Computed values

crystal  symmetry  theory  result
orthorhombic Rb2TiAs2  Ibam, No. 72  HSE06  calculated bandgap energy 0.9 eV
orthorhombic K2MgTi5O12  Amm2, No. 38  r²SCAN  cell volume per atom 13 A^3/atom